First-principles data

Q: What does r2SCAN+D3(BJ) give for InGa2TeSe2 (P1)?
A: The lattice constant a is 3.938 Å, the lattice constant b is 8.705 Å and the lattice constant c is 10.44 Å.

Task: estimate the DFT-PBEsol result for Zr$_{3}$Ge$_{2}$SiN$_{8}$ (No. 44).
Answer: lattice constant a 5.894 Å, lattice constant b 6.192 Å and lattice constant c 9.082 Å